Crystal; Space group; Functional; Result; measured
Y3MgPt8; R3m, #160; DFT-r2SCAN; "optical reflectivity R at 450 nm 60 %; optical reflectivity R at 550 nm 60 %; optical reflectivity R at 633 nm 52 %; optical reflectivity R at 650 nm 50 %"; -
Ba2SnS5; P21/c; DFT-r2SCAN; r²SCAN energy gap without spin-orbit interaction 2.30 eV; Ba2SnS5 (orthorhombic): band gap = 2.38 eV